Calculated properties

An In atom (bonded to 6 O; 2.49 Å from the defect) at interstitial H (charge +1; as a hydroxyl; nearest metals Ga at 2.5 Å, In at 2.5 Å, In at 2.6 Å, In at 2.6 Å and In at 3.1 Å) in amorphous indium gallium oxide with an atomic In:Ga ratio of 3:1 was studied in HSE06 on r2SCAN geometries (remark: such values missed their lab check, which had only other elements; a learned potential made the glass), where its ¹¹⁵In NMR quadrupolar coupling parameter C_Q equals -280 MHz.